Simulation summary

compound, symmetry, system, method, electronic DOS in a window of about ±0.2 eV centered on the Fermi energy [states/eV per atom], Drude plasma energy ħω_p averaged over directions [eV], ωp (basal plane) [eV], "ħω_p,c [eV]", ⟨ρλ⟩ (orientational average) [10⁻¹⁶ Ω m²], in-plane ρ0 × λ (⊥ c) [10⁻¹⁶ Ω m²]
Ni2WTi3, P4/mmm, at the lattice parameters of Ti3WIr2, GGA-PBEsol, 1.198, 4.346, 4.564, 3.873, 8.005, 7.154